## triclinic SrV$_4$O$_{10}$ (P-1), platinum incorporated on the vanadium sublattice (Pt$_\text{V}$) (site 3 of 4), sublattice concentration 1/8
r²SCAN results
lattice constant a: 6.119 Å
lattice constant b: 7.370 Å
lattice constant c: 9.079 Å
mean distance from the doped site to its 5 nearest neighbours: 1.962 Å
change in volume per atom: 2.198 %

## tetragonal CeIrGe$_3$ (I4mm), silicon incorporated on the germanium sublattice (Si$_\text{Ge}$) (4-fold site), sublattice concentration 1/15
SevenNet-l3i5 (machine-learned potential) results
substitution energy: -0.35 eV